* PrMn4Al8 (I4/mmm): r2SCAN meta-GGA V/N 16 Å³ per atom
* MnLa₂BaSe₅ (No. 140): r2SCAN+rVV10 Pugh ratio (K/G) 1.97, P-wave velocity VP 3.90 km s⁻¹, transverse wave speed cT 2.14 km s⁻¹, average sound velocity 2.39 km s⁻¹, Debye characteristic temperature 236 K, theoretical minimum κL 0.50 W/m-K